Simulation summary

Formula & System & Functional & Remark & Result \\
\hline
RuCp2 adsorbed on Ru(0001) precovered with 10.1 O per nm² & surface cell area 1.59 nm² & RPBE//rev-vdW-DF2 & the same calculation in rev-vdW-DF2 missed its lab check on clean surfaces; includes a transfer of charge that depends on the cell, and is probably overstated & binding energy to the surface (negative if bound) -0.06 eV \\
HCN adsorbed on Al-terminated Al3Ta(110) & - & optB88-vdW//rev-vdW-DF2 & the same calculation in rev-vdW-DF2 missed its lab check & binding energy to the surface (negative if bound) -1.31 eV; formation energy relative to CH$_4$(g), NH$_3$(g) and H$_2$(g) 1.79 eV \\
NH3 adsorbed on hydroxylated monoclinic HfO2(-111), with 2.3 terminal OH and 2.3 bridging OH per nm² & coverage 0.76 per nm², intact & HSE06-D3//r²SCAN+rVV10 & not checked against measurements & ΔE$_{ads}$ (negative means binding) -1.44 eV \\
AsH3 adsorbed on Si(100)-(2×1), with one F on each dimer atom & coverage 0.85 per nm², intact & rev-vdW-DF2//r²SCAN+rVV10 & not checked against measurements & ΔE$_{ads}$ (negative means binding) -0.21 eV \\
clean alpha-phase Al$_2$O$_3$(0001) substrate after HCHO adsorption & non-dissociative adsorption, θ = 0.73 nm⁻² & rev-vdW-DF2//r²SCAN+rVV10 & - & ΔE$_{ads}$ (negative means binding) -1.52 eV \\
EtCOOH adsorbed on bare W(110) & non-dissociative adsorption, θ = 0.88 nm⁻² & vdW-DF2 & the same calculation in r2SCAN+rVV10 missed its lab check & ΔE$_{ads}$ (negative means binding) -1.27 eV \\
HfBr4 adsorbed on amorphous SiO2 with 4.1 OH per nm² & coverage 0.69 per nm², intact & rev-vdW-DF2//r²SCAN+rVV10 & the same calculation in r2SCAN+rVV10 missed its lab check; distant slab atoms move, so it may depend on the cell's size; one small patch, and a learned potential made the glass; the surface is metastable, as it has a lower form & ΔE$_{ads}$ (negative means binding) -0.95 eV \\
C$_2$H$_4$ on a C54 TiSi$_2$(131) surface terminated by both Si and Ti atoms (indexed with a < b < c) & - & rev-vdW-DF2 & this method missed its lab check & binding energy to the surface (negative if bound) -1.35 eV; formation energy (reference species: CH$_4$(g), H$_2$(g)) 1.00 eV \\
cyclo[CH2CH2CH2CHCH] adsorbed on Mo(110) & - & r²SCAN+rVV10//rev-vdW-DF2 & the same calculation in rev-vdW-DF2 missed its lab check & binding energy to the surface (negative if bound) -2.09 eV; formation energy (reference species: CH$_4$(g), H$_2$(g)) 3.34 eV \\
Si-terminated HfSi(210) slab with HfCl$_4$ adsorbed (bulk axes b < c < a) & - & RPBE//rev-vdW-DF2 & the same calculation in rev-vdW-DF2 missed its lab check & binding energy to the surface (negative if bound) -1.09 eV; formation energy E$_f$ with respect to solid hafnium and gaseous HCl and H$_2$ -6.64 eV \\
AlMe2Cl adsorbed on GaN(0001), with three F for every four top Ga atoms & coverage 0.95 per nm², intact & RPBE-D3//r²SCAN+rVV10 & not checked against measurements; the slab has an unscreened polarization field; counts from the monomer, though the vapour can be largely dimers; at best metastable, as a reacted form is lower in r2SCAN+rVV10; a bond of the surface opens & ΔE$_{ads}$ (negative means binding) -2.74 eV \\
SiH$_2$I$_2$ adsorbed on the Si-terminated (10-11) surface of hexagonal MoSi$_2$ & - & rev-vdW-DF2 & this method missed its lab check & binding energy to the surface (negative if bound) -0.64 eV; formation energy relative to HI(g), SiH$_4$(g) and H$_2$(g) -1.97 eV \\
SiMe3Cl adsorbed on θ-TaN(0001), with a full layer of NH in the places of the next N & non-dissociative adsorption, θ = 1.12 nm⁻² & r²SCAN+rVV10 & not checked against measurements; an idealized termination & ΔE$_{ads}$ (negative means binding) -0.49 eV \\
MoCl5 adsorbed on bare anatase TiO2(101) & coverage 0.86 per nm², intact & ωB97M-V//r²SCAN+rVV10 & not checked against measurements & ΔE$_{ads}$ (negative means binding) -2.20 eV \\
H2 adsorbed on amorphous Si3N4 with 4.3 NH2 and 4.3 NH per nm² & coverage 0.86 per nm², intact & HSE06-D3//r²SCAN+rVV10 & not checked against measurements; one small patch, and a learned potential made the glass; the surface is metastable, as it has a lower form & ΔE$_{ads}$ (negative means binding) -0.13 eV \\
HCl adsorbed on bare bixbyite In2O3(111) & coverage 0.56 per nm², intact & r²SCAN+rVV10 & not checked against measurements; at best metastable, as a reacted form is lower in r2SCAN+rVV10 & ΔE$_{ads}$ (negative means binding) -0.40 eV \\